## hydrogen-passivated (2×1) reconstruction of the silicon (001) surface, outside the reaction site, reaction PHC(CH3)3* → PH2* + CH2C(CH3)2(g) (β-hydride elimination; the group's β H atom goes to the P atom that bore the alkyl) at the two atoms of one dimer (Si-PHC(CH3)3 and Si-H), 2.36 nm² surface cell
ωB97M-V//r2SCAN+rVV10 results
remark: not checked against measurements
ΔE to the non-interacting products (reaction energy): 1.22 eV
reaction energy to the adsorbed products, before desorption: 0.89 eV
desorption energy of the gas-phase product: 0.34 eV

## reaction Rh(C2H4)2(acac)* → Rh(C2H4)(acac)* + C2H4* on Rh(100), acac: acetylacetonate
rev-vdW-DF2 results
remark: this method puts whole depositions too far uphill
reaction energy E_rxn, non-interacting separate adsorbates: -0.91 eV

## dissociation of adsorbed HCOOH into adsorbed CHOH and O on CH2CHCH2-precovered Mo(110) (2.7 CH2CHCH2 per nm²), surface cell area 1.12 nm²
optB88-vdW//rev-vdW-DF2 results
remark: not checked against measurements; an adsorbed state may be short-lived
reaction energy E_rxn, non-interacting separate adsorbates: -1.14 eV

## reaction SiN(CH3)2* → N(CH3)2* + Si* on Ru/Si-terminated CsCl-type RuSi(110) precovered with 6.2 C per nm², surface cell area 0.97 nm²
optB88-vdW//rev-vdW-DF2 results
remark: not checked against measurements; the surface itself rearranges; the layer rearranges into a higher form than its reference, and a lower one may exist; an adsorbed state may be short-lived; may include a further rebuilding of the surface
reaction energy E_rxn, non-interacting separate adsorbates: -0.84 eV

## conversion of adsorbed Mo(NH3)I2 to adsorbed Mo(NH2)(HI)I on Mo/N-terminated β-Mo2N(001)
RPBE//rev-vdW-DF2 results
remark: this method puts whole depositions too far uphill
reaction energy E_rxn, non-interacting separate adsorbates: 1.17 eV

## F-transfer step from adsorbed SiF4 to the Pt(111) surface, SiF4* → SiF3* + F*
r2SCAN+rVV10//rev-vdW-DF2 results
remark: not checked against measurements
reaction energy E_rxn, non-interacting separate adsorbates: 0.87 eV

## amorphous SiO2 with 4.1×10¹⁴ OH/cm², reaction O-H* + O-GeF3* → (O)2GeF2* + HF (later ligand exchange; following O-H* + GeF4 → O-GeF3* + HF; the grafted Ge is bonded to one O and one OH of the surface), 1.45 nm² surface cell
rev-vdW-DF2//r2SCAN+rVV10 results
remark: not checked against measurements; one patch of a glass that a learned potential made
ΔE to the non-interacting products (reaction energy): 0.56 eV
reaction energy to the adsorbed products, before desorption: 0.42 eV
desorption energy of the gas-phase product: 0.14 eV

## H-transfer step from adsorbed COH to the Ir(100) surface, COH* → CO* + H*
RPBE//rev-vdW-DF2 results
remark: not checked against measurements
reaction energy E_rxn, non-interacting separate adsorbates: -1.01 eV